PtRhGe₂ (010) surface (No. 31), 11.1 Å slab | r2SCAN+rVV10 | density of states within about 0.2 eV of the Fermi energy 0.526 states/eV per atom
AgZrMg (101) surface (No. 129), 12.6 Å slab | r2SCAN+SOC | density of states within about 0.2 eV of the Fermi energy 0.546 states/eV per atom
In₂AsSb (100) surface (No. 12), 13.5 Å slab | r²SCAN | density of states within about 0.2 eV of the Fermi energy 0.500 states/eV per atom
ZrPt2Si2 (P4/nmm), (100) surface, 5.8 Å film | r²SCAN | density of states within about 0.2 eV of the Fermi energy 0.554 states/eV per atom
Co₂TiSc (110) surface (No. 225), 6.4 Å slab | optPBE-vdW (remark: doubtful) | density of states within about 0.2 eV of the Fermi energy 0.835 states/eV per atom
TiSe, (11-20)-oriented film, slab thickness of about 8 Å | BLYP | density of states within about 0.2 eV of the Fermi energy 0.856 states/eV per atom
Au₄Nb (10-11) surface (No. 166), 10.0 Å slab | PBEsol | density of states within about 0.2 eV of the Fermi energy 0.413 states/eV per atom
TiZr₂N (11-20) surface (No. 194), 4.8 Å slab | LDA | density of states within about 0.2 eV of the Fermi energy 1.315 states/eV per atom
Sc5Co4Pd (P4/mmm), (101) surface, 9.1 Å film | HSE06 | density of states within about 0.2 eV of the Fermi energy 0.438 states/eV per atom
AlY₂ (001) surface (No. 62), 4.7 Å slab | r²SCAN (remark: doubtful: the average over energy may be far from the value at the Fermi level itself, and can even change the other way) | density of states within about 0.2 eV of the Fermi energy 0.914 states/eV per atom
YLaBC₂ (No. 107) | BEEF-vdW | density of states within about 0.2 eV of the Fermi energy 0.312 states/eV per atom
Y2Ni3Cu (P63/mmc), (10-10) surface, 13.2 Å film | r²SCAN | density of states within about 0.2 eV of the Fermi energy 0.657 states/eV per atom
IrK₂O₄ (001) surface (No. 12), 17.4 Å slab | r²SCAN | density of states within about 0.2 eV of the Fermi energy 0.390 states/eV per atom | spin polarization around the Fermi energy 98.45 % | maximum local spin moment 0.417 μ_B
MoTa₃ (100) surface (No. 12), 13.8 Å slab | HSE06 | density of states within about 0.2 eV of the Fermi energy 0.870 states/eV per atom
In₉Rh₂ (001) surface (No. 14), 9.7 Å slab | HSE06 | density of states within about 0.2 eV of the Fermi energy 0.356 states/eV per atom
GaScMg (10-10) surface (No. 189), 6.0 Å slab | HSE06 | density of states within about 0.2 eV of the Fermi energy 0.778 states/eV per atom
MoRuAl (I4mm), (110) surface, 4.2 Å film | BEEF-vdW | density of states within about 0.2 eV of the Fermi energy 0.876 states/eV per atom
IrZr₂ (No. 140) | r²SCAN | density of states within about 0.2 eV of the Fermi energy 0.978 states/eV per atom
NiIrTiSc (110) surface (No. 216), 10.9 Å slab | HISS+SOC | density of states within about 0.2 eV of the Fermi energy 0.475 states/eV per atom
Sr2LaF8 (Immm), (001) surface, 18.2 Å film | HSE06 | density of states within about 0.2 eV of the Fermi energy 0.312 states/eV per atom
Sc2RuIr, (110) film, about 9 Å thick, with Ag for the outermost Ir | HSE06 | density of states within about 0.2 eV of the Fermi energy 0.456 states/eV per atom
SiC (Cm), (010) surface, 7.4 Å film | PBEsol | density of states within about 0.2 eV of the Fermi energy 0.364 states/eV per atom
Co₂HfB₂ (100) surface (No. 139), 6.8 Å slab | HSE06 | density of states within about 0.2 eV of the Fermi energy 0.323 states/eV per atom
Ta₂HfTe₆ (No. 12), two-dimensional crystal, 1-layer-thick film | LDA | density of states within about 0.2 eV of the Fermi energy 0.673 states/eV per atom
Zn₃LaSi (100) surface (No. 107), 6.2 Å slab | r²SCAN | density of states within about 0.2 eV of the Fermi energy 0.440 states/eV per atom
IrNi4, (100) film, about 8 Å thick ({310} on the underlying cubic axes), with Cu for the outermost Ni | r²SCAN | density of states within about 0.2 eV of the Fermi energy 1.019 states/eV per atom | spin polarization around the Fermi energy -55.76 % | maximum local spin moment 0.915 μ_B
RuMgO₄ (001) surface (No. 13), 7.6 Å slab | PBEsol | density of states within about 0.2 eV of the Fermi energy 0.594 states/eV per atom
AuV (010) surface (No. 11), 4.1 Å slab | PBEsol+D3(BJ)-ATM | density of states within about 0.2 eV of the Fermi energy 0.531 states/eV per atom
Mo₄Nb₅ (10-10) surface (No. 164), 7.8 Å slab | r²SCAN | density of states within about 0.2 eV of the Fermi energy 0.872 states/eV per atom
Heusler GaCu₂Sc (110) surface (No. 225), 10.8 Å slab | HISS | density of states within about 0.2 eV of the Fermi energy 0.341 states/eV per atom
BiPdMg₄, (001)-oriented film, ≈10-Å-thick layer, indices in the ordered crystal's lattice basis | MS1 | density of states within about 0.2 eV of the Fermi energy 0.337 states/eV per atom
IrMn₂, (010)-oriented film, roughly 7 Å in thickness, outermost Ir sites occupied by Co | HSE06 | density of states within about 0.2 eV of the Fermi energy 0.308 states/eV per atom | spin polarization around the Fermi energy -5.63 % | maximum local spin moment 4.177 μ_B